Benchmark for RDA (RbH2AsO4) (I-42d)

Density: calculated: DFT-r2SCAN 3.35 g/cm³ | expt.: 3.28 g/cm³ (single crystal)